We ran crystal optics for second-harmonic generation (r²SCAN's bands, shifted to HSE06's gap) on Hf$_3$TiO$_8$ (I$\bar{4}$2m) and found that its shortest phase-matched second-harmonic wavelength is 306 nm, its Δn(1064 nm) is 0.112 and its walk-off angle along the optimal phase-matching direction at 1064 nm is 3.0 deg.